compound	space group	system	theory	remark	result
TaVMoRu	#99	-	r²SCAN	doubtful: the average over energy may be far from the value at the Fermi level itself, and can even change the other way	average DOS within approximately ±0.4 eV of the Fermi level 0.531 states/eV per atom
HfW2TiO8	Imm2	neutral W vacancy (site 1 of 2), 36-atom cell	HSE	-	average DOS within approximately ±0.4 eV of the Fermi level 0.201 states/eV per atom
Co4Pt5Ni4	P-1	Ru substituting for Co, 1 in 8	GGA-PBEsol	-	average DOS within approximately ±0.4 eV of the Fermi level 1.250 states/eV per atom; spin polarization near the Fermi level -43.14 %; net spin magnetisation per cell 21.96 μ_B; maximum atom-resolved spin moment 1.932 μ_B
Ti2Rh4NiPd	#65	-	BEEF-vdW	-	average DOS within approximately ±0.4 eV of the Fermi level 0.923 states/eV per atom
Hf5GaSb3	P63/mcm	-	OFR2	-	average DOS within approximately ±0.4 eV of the Fermi level 0.406 states/eV per atom
MgCu2Zn10	#2	-	r²SCAN	-	average DOS within approximately ±0.4 eV of the Fermi level 0.264 states/eV per atom
Ge4Si11C	#6	neutral Si vacancy defect (site 6 of 11), supercell size: 32 atoms	r²SCAN	-	average DOS within approximately ±0.4 eV of the Fermi level 0.129 states/eV per atom
Ni5Al2Ge	#12	Zn substituting for Al, site fraction 1/8	r²SCAN	doubtful: the average over energy may be far from the value at the Fermi level itself, and can even change the other way	average DOS within approximately ±0.4 eV of the Fermi level 0.560 states/eV per atom